DFT results

A surface Ga atom (bonded to H and 3 O; 1.0 Å below the adsorbate-free surface's top heavy atom) beside reacted B2H6 (split into B2H5 (on O) and H (on Ga)) on a-InGaZnO4 functionalized with OH at 6.9 groups/nm² (adsorbed at a surface density of 0.86 × 10¹⁴ per cm²) was studied in r²SCAN ΔSCF on r²SCAN+rVV10 geometries (remark: its lab check passed, but had no case like this; one small patch, and a learned potential made the glass; the surface is metastable, as it has a lower form; other products may be lower), where its Ga 2p3/2 chemical shift referenced to the substrate's own Ga 2p3/2 line equals 0.27 eV, its initial-state term of ΔEB(Ga 2p3/2) relative to the substrate line equals 0.00 eV and its Ga 2p3/2 final-state shift vs. the substrate line equals 0.27 eV.